Computed values

Sc5GeO5 (C2/m) was studied in r2SCAN, where its electronic density of states at the Fermi level N(EF) equals 0.20 per eV per atom.
CaNi2O4 (Cmcm) was studied in r²SCAN+U, where its electronic density of states at the Fermi level N(EF) equals 0.17 per eV per atom.
Sc3Mg2Ir (Cmmm) was studied in r2SCAN, where its electronic density of states at the Fermi level N(EF) equals 0.59 per eV per atom.
MoNi6Rh (Fmmm) was studied in r2SCAN, where its electronic density of states at the Fermi level N(EF) equals 0.90 per eV per atom.
ZrV6Ga6 (Immm) was studied in r2SCAN, where its electronic density of states at the Fermi level N(EF) equals 0.55 per eV per atom.
Within r2SCAN, filled skutterudite SrFe4Sb12 is found to have an electronic density of states at the Fermi level N(EF) of 0.28 per eV per atom.
Within r2SCAN, Ta4Rh3Pd9 (P-6m2) is found to have an electronic density of states at the Fermi level N(EF) of 0.27 per eV per atom.
Within r²SCAN+rVV10, Y4AgTe3 (Cmmm) is found to have an electronic density of states at the Fermi level N(EF) of 0.67 per eV per atom.
CaLa2YFe (P4/mmm) was studied in r2SCAN, where its electronic density of states at the Fermi level N(EF) equals 0.87 per eV per atom.
Within r²SCAN+U, quadruple perovskite PrCu3Mn4O12 (Im-3) is found to have an electronic density of states at the Fermi level N(EF) of 0.15 per eV per atom.
Sr3Fe2OsO9 (P-3m1) was studied in r²SCAN+U, where its electronic density of states at the Fermi level N(EF) equals 0.30 per eV per atom.
Within r2SCAN, HoCuP2 (P4/nmm) is found to have an electronic density of states at the Fermi level N(EF) of 0.21 per eV per atom.